First-principles data

hexagonal lithium peroxide (#194) by PBEsol, with the gap widened to HSE06's -> electronic dielectric constant with a scissor shift to the HSE06 band gap 2.7, ε_static (Eg widened to the HSE06 value) 8.6